crystal & space group & case & theory & remark & result \\
\hline
CsMgBiBr$_{6}$ & P312 & - & PBEsol & - & bulk modulus B 13 GPa \\
BeZn$_{4}$STe$_{4}$ & I$\bar{4}$ & - & MACE-MPA-0 (machine-learned potential) & - & frequency of the lowest Γ-point optical mode (negative values denote imaginary frequencies) 64.56 cm-1 \\
Al2Tl2OSe3 & P3m1 & - & HSE06 & without LO-TO splitting & maximum zone-center phonon frequency (no LO-TO splitting) 446 cm-1 \\
MgSnCl$_{6}$ & R$\bar{3}$ & - & r²SCAN & without LO-TO splitting & maximum zone-center phonon frequency (no LO-TO splitting) 312 cm-1 \\
BaCaMg & I4mm & +2% biaxial strain in the (110) plane & PBEsol & without LO-TO splitting & maximum zone-center phonon frequency (no LO-TO splitting) 182 cm-1 \\
ScSn2NbO6 & Amm2 & - & LAK & doubtful: it includes the strain energy of another functional's geometry & enthalpy of formation -2.5 eV atom⁻¹ \\
Ba$_{2}$PtO$_{4}$ & Pbam & - & HSE06 & - & computed band gap 2.3 eV \\
TlCu$_{3}$O$_{2}$ & P2 & - & r²SCAN & - & frequency of the lowest Γ-point optical mode (negative values denote imaginary frequencies) 21.73 cm-1 \\
In$_{2}$GaAlP$_{4}$ & Amm2 & - & PBEsol & - & enthalpy of formation -0.3 eV atom⁻¹ \\
Ba$_{5}$SSe$_{4}$ & Immm & - & LDA & - & volume 33 Å³ per atom \\
CaTaP2 & R-3m & - & PBEsol & without LO-TO splitting & maximum zone-center phonon frequency (no LO-TO splitting) 373 cm-1 \\
Cs2HfBr5I & I4mm & +1% uniaxial strain along [110] & PBEsol & - & strain energy E$_{s}$ 0.135 meV atom⁻¹; σ (uniaxial, tension positive) 0.119 GPa \\
TiZrB$_{2}$ & Amm2 & - & vdW-DF-cx & - & volume 12 Å³ per atom \\
Fe$_{2}$PbO$_{4}$ spinel & - & - & MS2 & not the ground state & magnetic moment 0.3 Bohr magnetons per atom \\
Mg$_{5}$ZnTeS$_{2}$Se$_{3}$ & P1 & - & PBEsol & - & electron band mass 0.19 m_e \\
WTiS$_{2}$Se$_{2}$ & R3m & - & rVV10 & - & polycrystalline shear modulus in the Voigt-Reuss-Hill approximation 25.78 GPa; E$_{Hill}$ 65.80 GPa; C11 160.1 GPa; C12 48.69 GPa; C13 14.44 GPa; C33 49.34 GPa \\
BeLi$_{2}$SiTe$_{4}$ & I$\bar{4}$ & - & HSE06 & - & computed lowest direct bandgap 2.687 eV \\
LaSCl & Pnma & - & r²SCAN & without LO-TO splitting & maximum zone-center phonon frequency (no LO-TO splitting) 266 cm-1 \\
Na$_{2}$HfCl$_{2}$Br$_{4}$ & C2/m & - & PBEsol & doubtful & electron band mass 1.51 m_e \\
Mg$_{3}$Zn$_{2}$Se$_{2}$Te$_{3}$ & R3m & +3% biaxial strain in the (10-10) plane & r²SCAN & - & volume 30 Å³ per atom \\
GaAlBAs$_{3}$ & P3m1 & - & TM & - & volume 20 Å³ per atom \\
Mg2Zr2Zn & I4/mmm & - & r²SCAN & - & a-axis length 3.167 Å; c 20.52 Å; mass density 4.783 g cm⁻³; average nearest-neighbor distance 2.975 Å \\
CsInC$_{2}$S$_{6}$ & R$\bar{3}$ & - & r²SCAN & - & low-frequency dielectric constant 12 \\
ZrTi & P$\bar{6}$m2 & 3 + 3 superlattice & WC & - & DOS within ~0.4 eV of E$_{F}$ 1.316 states/eV per atom \\